Crystal & Case & Functional & Remark & Cl–B bond length [Å] & d(Cl–Al_surf) [Å] & z − z(top heavy atom of the adsorbate-free surface) [Å] \\
\hline
bare α-Al2O3(0001) & Cl atom (in BCl2; bonded to B, and to Al of the surface) of the adsorbed product of the step BCl3 → BCl2* + Cl*, coverage 0.73 per nm² & r2SCAN+rVV10 & the product may have lower forms & 1.82 & 2.40 & 2.6 \\